Calculated properties

rhombohedral Sr2AuAl in R3m, no. 160 by LDA => electronic density of states near the Fermi level (within about 0.4 eV) 0.765 states/eV per atom
cubic La4Ge3 in I-43d, no. 220, neutral H interstitial (H_i), 28-atom supercell by LDA (remark: doubtful) => electronic density of states near the Fermi level (within about 0.4 eV) 0.629 states/eV per atom
cubic Ra2LaOsO6 in Fm-3m, no. 225 by PBEsol (remark: not the ground state; doubtful: the moment doesn't fit the electron count, so bands are partly filled on this k-mesh) => electronic density of states near the Fermi level (within about 0.4 eV) 0.279 states/eV per atom, near-EF spin polarization 42.31 %, largest local magnetic moment (spin contribution) 1.406 μB
Ti5Co2 in C2/c, neutral Co interstitial, 28-atom cell by r2SCAN (remark: doubtful: the average over energy may be far from the value at the Fermi level itself, and can even change the other way) => electronic density of states near the Fermi level (within about 0.4 eV) 0.873 states/eV per atom